Formula & Case & Functional & Remark & Al-Al bond length (min) [angstrom] & Al-Al bond length (max) [angstrom] & Al–Si bond length to the adsorbate [angstrom] \\
\hline
pristine Al(111) & surface Al atom (bonded to 9 Al, and to Si of the adsorbate; 0.2 Å above the adsorbate-free surface's top heavy atom) beside reacted SiHCl3 (split into Cl2HSi (on Al) and Cl (on Al)), at a coverage of 0.91/nm² & r2SCAN+rVV10 & other products may be lower & 2.83 & 2.95 & 2.49 \\